Calculated properties

Ag8Mn7ThF48 (space group P1); r²SCAN+U; shear modulus G 13 GPa; tensile modulus 34 GPa
Sc4C3 (space group I-43d); r²SCAN+rVV10; shear modulus G 74 GPa; tensile modulus 185 GPa
BeGe20Si10N40 (space group Pm); r²SCAN; shear modulus G 104 GPa; tensile modulus 267 GPa
Y3Ni2RhSb3 (space group Pnma); r²SCAN; shear modulus G 50 GPa; tensile modulus 130 GPa
BaMn6Fe2Ga2As2 (space group I4/mmm); r²SCAN; shear modulus G 37 GPa; tensile modulus 95 GPa
SrMgSbBr (space group R-3m); r²SCAN+rVV10; shear modulus G 16 GPa; tensile modulus 41 GPa
TmAu2Cd (space group Fm-3m); r²SCAN; shear modulus G 28 GPa; tensile modulus 77 GPa
Zn3BeAlAsS4 (space group C2); r²SCAN; shear modulus G 42 GPa; tensile modulus 106 GPa